Calculated properties

| Formula | Case | Method | Remark | Result |
|---|---|---|---|---|
| the gas-phase reaction Nb(NtBu)H3 → Nb(NtBu)H2 + H | - | ωB97M(2)//PBE0-D3(BJ) | not checked against measurements | BDE_298 301.5 kJ/mol |
| aq. reaction producing H2O + SiH2(GeH3)(OGeH3) from H2O2 + SiH2(GeH3)2 | undissociated molecules at 1 mol/L in pure water, no explicit solvent | PBE0-D3(BJ)/SMD//B3LYP-D4 | checked against only a few measurements | Δ_rG(25 °C) -396.6 kJ/mol |